DFT results

Calculations on the Sn self-interstitial in chalcopyrite zinc tin diphosphide (I-42d, no. 122) with r²SCAN with HSE06 band edges yield a transition level ε(+4/+3) measured from the VBM of 0.26 eV and a transition level ε(+4/+3) measured down from the CBM of 1.42 eV.
Calculations on Zn-site Al in zinc-blende ZnS with r²SCAN with HSE06 band edges (remark: further charges may be stable) yield a transition level ε(+1/0) measured from the VBM of 3.33 eV and a transition level ε(+1/0) measured down from the CBM of 0.04 eV. In experiments on ZnS (zinc blende, F-43m), the defect level below the conduction band is 0.18 eV (single crystal, for Al, donor, heavily doped, carrier density vs temperature).
Calculations on As-site O in Cd2Ge2As3P (C2, no. 5) (4c site (0.25, 0.26, 0.72)) with DFT-HSE06 (remark: further charges may be stable) yield a transition level ε(+1/−1) measured from the VBM of 0.50 eV and a transition level ε(+1/−1) measured down from the CBM of 0.32 eV.
With DFT-HSE06, we obtain for Mg-site Mn in tilasite (CaMg(AsO4)F) a transition level ε(+2/+1) measured from the VBM of 1.19 eV, a transition level ε(+2/+1) measured down from the CBM of 5.12 eV, a transition level ε(+1/0) measured from the VBM of 2.73 eV and a transition level ε(+1/0) measured down from the CBM of 3.58 eV.